Simulation summary

Y7FeBr12 [P-1] was studied in r2SCAN+rVV10, where its spontaneous magnetization equals 0.019 T.
Sr2MgPt3Zn4 [P-4m2] was studied in r²SCAN, where its D(EF) with spin-orbit interaction equals 0.42 per eV per atom.
Within r2SCAN+U, Sr2GaWO6 [P2_1/c] is found to have a density of states effective mass for electrons of 2.9 mₑ, an effective conduction band density of states (300 K) of 1.2e+20 per cm³, an energy offset of the next same-spin conduction band of 0.00 eV, a ΔE from CBM to opposite-spin CBM of 0.49 eV, a hole effective mass of 6.0 mₑ and a DOS effective mass m*_DOS (holes) of 5.1 mₑ.
Within r²SCAN, TlPdTc2O8 [P-1] is found to have an atomic volume of 17 Å³/atom.
ordered PdZn2Ga0.5Al0.5 [P-6m2] was studied in r²SCAN, where its heat of formation equals -0.4 eV/atom.
Within r²SCAN, Hf3NbRu4 [Pmmm] is found to have a spectral reflectance R(λ) at 450 nm of 52 %, a spectral reflectance R(λ) at 550 nm of 52 %, a spectral reflectance R(λ) at 633 nm of 53 % and a spectral reflectance R(λ) at 650 nm of 52 %.
Within r²SCAN, YMgZn4 [P6/mmm] is found to have a L* (CIELAB colour) of 75, a CIELAB a* of 2, a b* value of -7 and a C* of 8.
CaScPdPt [F-43m] was studied in r²SCAN, where its K0 equals 101 GPa.
CaCu8Zn3 [P3m1] was studied in r²SCAN, where its interband part of Im ε(ω) at a photon energy of 3 eV equals 9.0 and its interband part of Im ε(ω) at a photon energy of 5 eV equals 5.0.
Within r²SCAN, Ba5Re3O15F [P63cm] is found to have an occupation n_2p per F atom of 5.8 and a fluorine 2p band centre (filled states only, valence band top at zero) of -1.99 eV.
Within r²SCAN, half-Heusler TiRhBi is found to have an occupation n_6p per Bi atom of 3.6 and a bismuth 6p band centre (filled states only, valence band top at zero) of -3.33 eV.
Bi3AlS6 [Cmc2_1] was studied in r2SCAN+rVV10, where its electric field gradient Vzz at Al equals -1.24 ×10²¹ V/m², its EFG asymmetry parameter η at the Al site equals 0.04, its abs(CQ) for Al equals 4.40 MHz and its highest nuclear quadrupole resonance frequency of aluminum equals 1.32 MHz.
Ba2IrAgC [P4/mmm] was studied in HSE06, where its calculated electronic band gap equals 0.0 eV.
BaGaUO5 [C2/c] was studied in r2SCAN+U shifted to the HSE06 gap, where its direct optical absorption onset E_onset at 1 μm⁻¹ equals 5.29 eV, its calculated absorption onset energy minus bandgap equals 1.37 eV, its direct optical absorption onset E_onset at 10 μm⁻¹ equals 5.55 eV, its α_direct at λ = 589 nm equals 0.00 per μm and its maximum theoretical PV efficiency for a 0.5-micrometer-thick absorber (direct absorption only) equals 0.0 %.
Within r²SCAN, Sc6RuIn2 [P-62m] is found to have a mean Sc Bader volume of 14.1 Å3, a mean Ru Bader volume of 38.4 Å3 and a mean In Bader volume of 40.1 Å3.
Ti2Mn2CoIrGe2 [P-4m2] was studied in r²SCAN, where its heat of formation equals -0.4 eV/atom.
Within r²SCAN, ZrRh4Zn2Ge [P4/mmm] (remark: metallic, and in good metals electrons carry most of the heat) is found to have a Pugh's ratio B/G of 2.65, a longitudinal speed of sound of 5.44 km/s, a vt of 2.72 km/s, an average sound velocity of 3.06 km/s, a Debye temperature of 374 K and a κL,min of 1.0 W/(m K).
Within r2SCAN+rVV10, Ag4ZrSe4 [I-42m] is found to have a K0 of 49 GPa.
Cs3WF8 [I-42m] was studied in r2SCAN+U, where its effective mass of holes in the a–b plane equals 26 mₑ.
Within r2SCAN shifted to the HSE06 gap, NaSrAmWO6 [Cm] is found to have a static index of refraction (electronic only) of 2.00, an electronic dielectric constant of 4.00, a n(589 nm) of 2.05, a long-wavelength Δn of 0.045, a birefringence value (Δn) at λ = 589 nm of 0.053 and an Abbe number of 23.
Hf2Ni9Cu [P4/mmm] was studied in r²SCAN, where its density of states at the Fermi level equals 0.54 per eV per atom.
RbTl2TcBr8 [P2/m] was studied in r2SCAN+rVV10, where its net magnetization equals 0.0 μB per atom.
Within r²SCAN, Y2RuIn8 [P4/mmm] is found to have an interband part of Im ε(ω) at a photon energy of 0.5 eV of 46, an interband part of Im ε(ω) at a photon energy of 0.75 eV of 46, an interband part of Im ε(ω) at a photon energy of 1 eV of 41, an interband part of Im ε(ω) at a photon energy of 1.25 eV of 35, an interband part of Im ε(ω) at a photon energy of 1.5 eV of 35 and an interband part of Im ε(ω) at a photon energy of 2 eV of 28.
Ti2Ir5AlB2 [P4/mbm] was studied in r²SCAN, where its plasma energy ħω_p equals 3.15 eV, its root-mean-square Fermi velocity equals 3.50 ×10⁵ m/s, its ρ·λ equals 18.2 ×10⁻¹⁶ Ω m², its ħω_p,min equals 0.92 eV, its maximum plasma frequency equals 5.29 eV and its resistivity scaling figure of merit ρλ for the best axis equals 6.54 ×10⁻¹⁶ Ω m².
Within r²SCAN, Sc5Ru4Hg [P4/mmm] is found to have a plasma energy ħω_p of 5.56 eV, a root-mean-square Fermi velocity of 6.15 ×10⁵ m/s, a ρ·λ of 10.3 ×10⁻¹⁶ Ω m², a ħω_p,min of 4.93 eV, a maximum plasma frequency of 5.85 eV and a resistivity scaling figure of merit ρλ for the best axis of 9.25 ×10⁻¹⁶ Ω m².
C14H23NO2 [P-1] was studied in r2SCAN+rVV10, where its effective electron mass at 10° to the a direction equals 3.3 mₑ, its electron effective mass me* at 13° from the (001) normal equals 6.0 mₑ and its conduction-band effective mass 4° off the ac-plane normal equals 15 mₑ.
CaCuGa5 [P4/mmm] was studied in r²SCAN, where its atomic volume equals 18 Å³/atom.
Within r²SCAN, Sc4Fe3Ga16 [P4/mmm] is found to have a mean Sc Bader volume of 11.6 Å3, a mean Fe Bader volume of 13.6 Å3 and a mean Ga Bader volume of 18.0 Å3.
Within r²SCAN, WMo2Al8 [C2/m] is found to have a L* (CIELAB colour) of 77, a CIELAB a* of -2, a b* value of 0.00 and a C* of 2.
Within r²SCAN, ordered Mg0.25Zn0.75Ag [Pmm2] is found to have an atomic volume of 16 Å³/atom.
SrCaMnS3 [Pnma] was studied in r²SCAN, where its Mn–S nearest-neighbor distance equals 2.35 Å, its Ca–S nearest-neighbor distance equals 2.95 Å and its Sr–S nearest-neighbor distance equals 2.96 Å.
SrFeP [P4/nmm] was studied in r2SCAN+rVV10, where its average partial charge on strontium by Bader partitioning equals 1.06 e, its average partial charge on iron by Bader partitioning equals 0.42 e and its average partial charge on phosphorus by Bader partitioning equals -1.44 e.